a free-standing (111) film of 6 cation layers cut from polar orthorhombic (Pca21) Hf0.5Zr0.5O2, polar axis c, Hf and Zr in alternate planes, with 1 × (OH⁻ added on the positive face and H⁺ added on the negative face), doped with 2 N for O and 1 O vacancy per 45 Å² cell, dopants in the middle layers by r2SCAN+rVV10 (remark: not checked against measurements; sensitive to the arrangement of H; its sign can depend on which middle layer the dopants took) -> Δ[E_vac(+P face) − E_vac(−P face)] on doping 0.10 eV
SiO₂/4H-SiC(112̄0) interface, Si atom (bonded to 3 C at 1.82 to 1.84 Å; 2.1 Å from the defect's centre; 6.9 Å into the 4H-SiC from the interface) at a C vacancy (charge +2; 6.9 Å into the 4H-SiC from the interface) in a stack by HSE06 (remark: one small model of the interface) -> ground-state intrinsic atomic orbital charge q_IAO of Si 0.97 e
a shorted capacitor of polar (Pca21) Hf0.5Zr0.5O2 (001) between Ti-ended TiN(111) electrodes, 8 cation planes thick, ordered alloy, rock-salt TiN strained to fit the film, abrupt single-domain model, polarization counted from cubic fluorite, with Pt in place of the metal of the electrode's first plane at its top interface, polarized toward the top interface by LDA on r2SCAN+rVV10 geometries (remark: not checked against measurements; an electrode reconstructed; the reference film became distorted at an interface) -> change in the top-interface n-type Schottky barrier height relative to the unmodified interface 2.15 eV
unsupported 6-cation-layer ZrO₂ (1̄11) slab cleaved from the monoclinic P21/c phase, with 2 H2O taken up on each face, doped with 1 Al for Zr and 1 interstitial H per 44 Å² cell, dopants in the second cation layer by r2SCAN on r2SCAN+rVV10 geometries (remark: not checked against measurements) -> energy of solution of aluminum from corundum and H₂O, forming monoclinic ZrO₂ 1.014 eV per Al
rupture of the Ti–O linkage of Ti(OSiH₃)₂(OH)–OSiH₃ (a molecular model of titanium silicate) on reaction with H₃PO₄ in water, 3 additional explicit H₂O, etchant at 1 mol L⁻¹, path starting with binding of the new group at the metal center by ωB97M-V/SMD//B3LYP-D4 (remark: this method missed its lab check; no saddle was found, so a constrained structure stands in for it; includes the metal's uptake of water; the metal may hold too few waters; forms with a further bridge, which can be much lower, were left out) -> electronic energy of the third transition state (Ti–O bond breaking) with respect to the separated reactants -52.0 kJ/mol
entrance-channel complex of the gas-phase WH₂F₄ + BH₃ → WH₃F₃ + BH₂F exchange reaction, calculated as a singlet by ωB97X-D3(BJ) -> entropy relative to the separated reactants at 298 K and 1 bar -147.5 J/(mol K), W–B distance for the extra bond between the two reactants 2.38 Å, W–B Mayer BO (additional inter-reactant bond) 0.46, H–B distance for the extra bond between the two reactants 1.35 Å, H–B Mayer BO (additional inter-reactant bond) 0.39, Σq_Hirshfeld (atoms of reactant 1) 0.10 e
single-silanol-terminated (101) surface of α-cristobalite SiO₂ with a hydroxyl density of 4.9 nm⁻², etch step (*CH2)SiF3 + HF(g) + NH3(g) → *CH3 + NH3(g) + SiF4(g) (HF breaking the last Si-C back bond, with NH3 as the proton's relay), periodic slab with a lateral area of 1.63 nm² by HSE06-D3(BJ)//r2SCAN+rVV10 (remark: r2SCAN+rVV10 missed its lab check on barriers; a barrierless path may exist; a higher saddle may lie on the way; a proton is already shared or passed in the adsorbed state; the saddle covers only a later part of the step) -> E(TS) − E(adsorbed reactants) 1.59 eV
Ru in P6₃/mmc, hexagonal, Sb randomly substituted for Ru, mean over directions with stationary atoms, 12.0 defects for every 100 sites of the host lattice by LDA + Kubo-Greenwood on PBEsol geometries -> residual resistivity ρ_0 90.9 uOhm cm, specific residual resistivity of the defects ρ_0/c 7.6 μΩ cm per % of sites
diffusion of the pair of substitutional Si and a vacancy on Ni sites along the coincidence interface of NiAl(110) with Si-terminated 3C-SiC(111), matched at 10:14 surface cells, rotated by 10.9°, SiC strained by 1.4% and -0.6% by RPBE (remark: the same calculation in r2SCAN missed its lab check; an idealized interface; a path might leave an antisite behind) -> ΔE_m ([001]) 2.97 eV, ΔE_m ([11̄0]) 2.84 eV
ZnSe in F-43m, (111) surface, 19.6 Å slab, relaxed in the 1×1 cell, cut between atomic planes 2.45 Å apart, with Zn outermost on one side and Se on the other by r2SCAN (remark: may depend on the slab's thickness) -> work function φ (on the side cut with Zn outermost) 2.60 eV, work function φ (on the side cut with Se outermost) 7.06 eV
FeF₃(011̄2) at its fivefold site, reaction Fe* + 3 F* + 3 HCl(g) → Fe vacancy + FeCl3(g) + 3 HF(g) at a top Fe atom (originally bonded to 5 F), lateral cell area of 1.33 nm² by r2SCAN+rVV10 (remark: this method missed its lab check on which materials etch) -> net reaction energy per atom removed 3.91 eV
O-covered Ir(111) (0.25 ML, fcc sites, 2×2), F atom (bonded to Ti; one of 2 alike) of intact adsorbed TiF4, surface coverage 0.98 nm⁻² by RPBE ΔSCF on r2SCAN+rVV10 geometries (remark: not checked against measurements; partly dissociated, with a bond stretched by over 18%; a bond of the surface opens) -> F 1s binding energy shift relative to F bonded to Ti in gas-phase TiF₄ (work function of the adsorbate-free surface added) -4.08 eV